Computed values

Within PBEsol, grain boundary diffusion of Pt along the Σ5 (310)[001] symmetric tilt grain boundary in fcc Rh (remark: the same calculation in r2SCAN missed its lab check) is found to have a ΔE for moving the solute from its most stable bulk Rh site to the segregation site (negative = downhill) of -0.19 eV.
Within RPBE+D4, Cl diffusion along the coincidence interface of Rh(111) with two sheets of graphene (matched at 13:16 surface cells, rotated by 13.9°, graphene strained by -1.6% and -1.6%) (remark: the same calculation in r2SCAN missed its lab check; an idealized interface; its electronic state is unsure; its dispersion energy is unsure) is found to have a ΔE for moving the solute from its most stable bulk Rh site to the segregation site (negative = downhill) of -2.91 eV.